Q: What does MN12-SX give for copper germanide [Pm$\bar{3}$m]?
A: The density of states within about 0.2 eV of the Fermi level is 0.230 states/eV per atom and the mean Fermi velocity is 13.14 10⁵ m/s.

Q: What does MGGAC give for C20H17ClN2O4 [P1] (remark: doubtful)?
A: The mean electron mass is 5.69 m_e.

Q: What does GGA-PBEsol give for VCoSi [F-43m]?
A: The elastic constant C44 is 118.1 GPa, the Poisson's ratio (Hill average) is 0.271, the longitudinal speed of sound in a polycrystal is 7.822 km/s, the transverse speed of sound in a polycrystal is 4.381 km/s and the elastic Debye temperature is 619.2 K.

Task: estimate the r²SCAN result for Ag2CrSe2F [Pmmn] (spins ferromagnetic).
Answer: density of states within about 0.4 eV of the Fermi level 0.087 states/eV per atom, spin polarisation near the Fermi level 77.65 % and largest spin moment on one atom 3.171 μB